Computed values

formula, symmetry, case, theory, result
Ta-Pd compound Ta4Pd, Fmmm, "(010)-oriented surface, 6.7 Å thick film", EAM (force field), surface energy per unit area 1.85 J/m²
ordered Mg0.75Cd0.125Zn0.125O, Cmmm, "neutral hydrogen at an interstitial site (H_i), 32-atom simulation cell", r²SCAN, maximum change in position of a host atom 0.370 angstrom